Compound; Space group; Case; Method; Result
ordered Hf0.25Zr0.75S2; I-42m; under 0.5 GPa pressure; HSE06@PBE; computed minimum direct band gap 2.195 eV
Nb3Mo3PtAl; Pmm2; -1% uniaxial strain along [100]; rSCAN; density of states within about 0.2 eV of the Fermi energy 1.091 states/eV per atom